Computed values

Ba3Ir [Pnma]
functional: r²SCAN
magnetic moment: 0.07 μB/atom

LiNbO3-type lithium tantalate
functional: r²SCAN
magnetic moment: 0.00 μB/atom

VMnP [Pnma]
functional: r²SCAN
magnetic moment: 0.00 μB/atom

YAg4Al2 [I4/mmm]
functional: r²SCAN
magnetic moment: 0.00 μB/atom